Within PBEsol on HSE06 geometries, zinc-site silver next to oxygen-site nitrogen in wurtzite zinc oxide (P6₃mc, no. 186) (charge +2, spin 1, about Cs symmetry, nucleus: Ag with 1 N at 2.13 Å and 2 O at 2.25 Å, part of the defect, 2.13 Å from the atom with the most spin) (remark: transition-metal guests' couplings missed their lab check; the orbital term is left out, and may be large) is found to have an isotropic hyperfine coupling constant of ¹⁰⁷Ag of -74.9 MHz and a ¹⁰⁷Ag dipolar hyperfine coupling T (A_∥ = a_iso + 2T) of -4.28 MHz.